First-principles data

Within r2SCAN+D3(BJ), a neutral Cu vacancy (site 2 of 2) in Ti4AgCu3Al4 in Amm2 (36-atom cell) is found to have a DOS near EF (about ±0.4 eV) of 0.529 states/eV per atom, a spin polarisation near the Fermi level of -2.18 %, a total spin magnetic moment of the cell of 15.57 μB and a highest spin moment of any atom of 1.204 μB.
Within HSE06 hybrid DFT, a Vac_Nb^{×} center in Nb2Cr in I4/mmm (Nb-rich environment, 27 atoms per supercell) (remark: doubtful: it includes the strain energy of another functional's geometry) is found to have a formation energy of 4.24 eV.
A nanosheet of HfSn4SSe9 in Cm (2 ML) was studied in HSE06+D3, where its mean distance to the closest neighbouring atom equals 2.662 Å, its thickness between the outermost atoms equals 9.652 Å and its mean interlayer spacing ⟨d⟩ equals 6.380 Å.
Cu2CoSnSe4 in I-42m was studied in HSE12s, where its computed max. energy gap near EF equals 1.150 eV, its computed HOMO-LUMO gap equals 1.150 eV and its highest spin moment of any atom equals 2.659 μB.
Zr substituting for Ti in Ti2Si3 in P63/mmc (1 in 16) was studied in r2SCAN meta-GGA, where its substitution energy E_sub equals -0.19 eV.
Within r2SCAN+rVV10, HgZn4S2Te3(11-20) surface in R3m (8.3 Å thick) is found to have a γ_surf of 0.27 J/m².
An Ag_Cu center in La3Cu4Al4 in I-42m (1-in-12 replacement) was studied in r2SCAN meta-GGA, where its DOS near EF (about ±0.4 eV) equals 0.531 states/eV per atom.
A S_I center in BaH4O2I2 in C2/c (1-in-8 replacement) was studied in DFT (PBEsol), where its total spin magnetic moment of the cell equals 1 μB.
Within GAM, KLuO2(11-20) surface in R-3m (10.1 Å thick) is found to have a computed band gap of 2.10 eV.
Within r2SCAN+D4, InGaS3 in P61 (remark: doubtful: it includes the strain energy of another functional's geometry) is found to have an enthalpy of formation of -0.87 eV/atom.
Within HSE06 hybrid DFT, YAlSi(10-10) surface in P-62m (18.1 Å thick) is found to have a DOS near EF (about ±0.2 eV) of 0.387 states/eV per atom.
Within DFT (PBEsol), MgScCu2Ga2(11-20) surface in P-3m1 (6.4 Å thick) is found to have a γ_surf of 1.55 J/m².
Within r2SCAN meta-GGA, a Zr_Hf center in HfFe2Al in P4/mmm (doped with 12.5% zirconium) (remark: doubtful: the cells may be in different spin or electronic states, so their differences needn't come from the stated change) is found to have a lattice parameter a of 4.230 Å, a length of lattice vector c of 3.054 Å, an average distance from the dopant site to its 8 nearest neighbors of 2.597 Å and a volume change per atom of 1.805 %.
Within BEEF-vdW, an Ir_Zr center in barium zirconate (BaZrO3) in I4/mcm (1-in-6 replacement) (remark: doubtful: it includes the strain energy of another functional's geometry) is found to have a substitution energy E_sub of 8.74 eV.
Within r2SCAN meta-GGA, ZrTaN3(100) surface in Pnma (11.4 Å thick) is found to have an electron affinity (EA) of 5.05 eV.
Within HSE12s, a nanosheet of VPt3S2Se6 in Pm (2 ML) is found to have a highest spin moment of any atom of 1.425 μB.
Within PBE0, a Li_i^{×} center in TlFeF6 in R-3 (supercell size: 32 atoms) (remark: doubtful: the moment doesn't fit the electron count, so bands are partly filled on this k-mesh) is found to have a computed max. energy gap near EF of 3.754 eV, a computed HOMO-LUMO gap of 0.000 eV, a total spin magnetic moment of the cell of 19.25 μB and a highest spin moment of any atom of 4.301 μB.
Within r2SCAN meta-GGA, a neutral Ga-on-Al antisite in Ga2Al in P4/mmm (54-atom cell, Ga-rich) is found to have a formation energy of 0.49 eV.
Within r2SCAN meta-GGA, the (100) surface of Ca2Ag3In2 in C2/m (5.1 Å film) is found to have a computed band gap of 0.00 eV.
Cd3Zn3TeS3Se2 in Cm was studied in HSE06 hybrid DFT, where its volume equals 25.2 A^3/atom.
Within r2SCAN+rVV10, a Vac_Se^{×} center (site 4 of 7) in Sn2Pt3S3Se7 in P3m1 (45-atom supercell, referenced to the pure elements) is found to have a formation energy of 2.13 eV.
A Be_Sb center (5-fold site) in stibnite (antimony trisulfide) (1-in-16 replacement) was studied in r2SCAN+rVV10 (remark: doubtful: a label or description may not fit the structure that was computed), where its average distance from the dopant site to its 5 nearest neighbors equals 2.477 Å.
CaAg2GeF8 in Cmmm was studied in HISS (remark: doubtful), where its harmonic average of the effective mass of holes over crystal directions equals 7.351 mₑ.
Within HSE12, A15 Mo3Ge in Pm-3n is found to have a DOS near EF (about ±0.4 eV) of 0.372 states/eV per atom.
Within HSE06 hybrid DFT, Mn substituting for V (8-fold site) in V5W4 in I4/mmm (1 in 15) is found to have a DOS near EF (about ±0.4 eV) of 0.770 states/eV per atom.
Within DFT-LDA, the (001) surface of Pd2Al in Pnma (7.8 Å film) (remark: doubtful: it includes the strain energy of another functional's geometry) is found to have a γ_surf of 2.04 J/m².
Within HISS, a Vac_Ba^{×} center in BaSr2Ca4 in P3m1 (supercell size: 28 atoms) is found to have a DOS near EF (about ±0.4 eV) of 1.004 states/eV per atom.
The (11-20) surface of NiCuF6 in R-3 (12.2 Å film) was studied in vdW-DF-cx (remark: doubtful: it includes the strain energy of another functional's geometry), where its γ_surf equals 0.85 J/m².
Within HSE06 hybrid DFT, MgZn4Se4Te(010) surface in Imm2 (8.2 Å thick) is found to have a computed smallest direct gap of 2.580 eV.
Within r2SCAN meta-GGA, the (11-20) surface of Ni3InBi in P-6m2 (4.3 Å film) is found to have a workfunction of 4.16 eV.
A Li_i^{×} center in Hf2ZrSnSe8 in P2/m (supercell size: 24 atoms) was studied in optB88-vdW, where its DOS near EF (about ±0.4 eV) equals 0.193 states/eV per atom.
Within r2SCAN meta-GGA, PtNi2CuAl4(110) surface in P4mm (6.2 Å thick) is found to have a workfunction of 4.82 eV.